Computed values

NdPt3B in P4mm was studied in DFT (PBE) (remark: 4f moments left out), where its magnetization M equals 0.00 Bohr magnetons per atom.

Within DFT (r2SCAN), SrIr₂Ge in #166 is found to have a magnetization M of 0.00 Bohr magnetons per atom.

LiCuGe in #62 was studied in DFT (r2SCAN), where its magnetization M equals 0.00 Bohr magnetons per atom.

Within r2SCAN+D4, Si₃H₂(NH₂)NCl₆ in #1 is found to have a magnetization M of 0.00 Bohr magnetons per atom.

Hf2TaB6 in P63/mmc was studied in DFT (r2SCAN), where its magnetization M equals 0.00 Bohr magnetons per atom.

Within r2SCAN+rVV10, Cd(OH)₂·3H₂O in #5 is found to have a magnetization M of 0.00 Bohr magnetons per atom.

Within rev-vdW-DF2, LiBa₄N₃ in #160 is found to have a magnetization M of 0.00 Bohr magnetons per atom.

PCl₉ in #5 was studied in r2SCAN+rVV10, where its magnetization M equals 0.00 Bohr magnetons per atom.

Within DFT (PBE), Ta3W2Si3 in P63/mcm is found to have a magnetization M of 0.00 Bohr magnetons per atom.

Ag₂BiSbSe₄ in #74 was studied in r2SCAN+rVV10, where its magnetization M equals 0.00 Bohr magnetons per atom.

NaRh6AlSi3 in P-6m2 was studied in DFT (r2SCAN), where its magnetization M equals 0.00 Bohr magnetons per atom.

Within r2SCAN+rVV10, Rb3Th2Cl9 in R-3c is found to have a magnetization M of 0.00 Bohr magnetons per atom.

Fe₃Co₄Ga in #229 was studied in DFT (r2SCAN), where its magnetization M equals 1.86 Bohr magnetons per atom.

WNCl₂ in #63 was studied in r2SCAN+U+rVV10, where its magnetization M equals 0.00 Bohr magnetons per atom.

Within DFT (r2SCAN), SrHfN2 in P4/nmm is found to have a magnetization M of 0.00 Bohr magnetons per atom.

Within r2SCAN+U, CrTiCl3F3 in C2/c is found to have a magnetization M of 0.50 Bohr magnetons per atom.

Within DFT (r2SCAN), X1-Pr₂SiO₅ (remark: 4f moments left out) is found to have a magnetization M of 0.00 Bohr magnetons per atom.

Ra₄SrUO₈ in #1 was studied in DFT (r2SCAN), where its magnetization M equals 0.00 Bohr magnetons per atom.

AgSbTe₂ in #227 was studied in DFT (PBE), where its magnetization M equals 0.00 Bohr magnetons per atom.

Within r2SCAN+U+rVV10, Na₂MnBr₄ in #65 is found to have a magnetization M of 0.00 Bohr magnetons per atom.

Within DFT (r2SCAN), Rb₃CaAsI₂ in #160 is found to have a magnetization M of 0.00 Bohr magnetons per atom.

Within DFT (r2SCAN), BaSrZrO4 in Pbcm is found to have a magnetization M of 0.00 Bohr magnetons per atom.

Within DFT (r2SCAN), HfMn₆Ga₂Ge₄ in #191 is found to have a magnetization M of 0.99 Bohr magnetons per atom.

KBaBiWO6 in F-43m was studied in DFT (r2SCAN), where its magnetization M equals 0.00 Bohr magnetons per atom.